Simulation summary

Q: What does r²SCAN give for BeS2Zn (I-42d)?
A: The calculated volume deformation potential a_V of the bandgap is 2.39 eV, the pressure derivative of the band gap is -27.4 meV per GPa and the calculated volume deformation potential of the minimum direct band gap is 2.39 eV.

Task: estimate the r²SCAN result for C-type lanthana.
Answer: calculated volume deformation potential a_V of the bandgap -0.37 eV, pressure derivative of the band gap 3.1 meV per GPa and calculated volume deformation potential of the minimum direct band gap -1.04 eV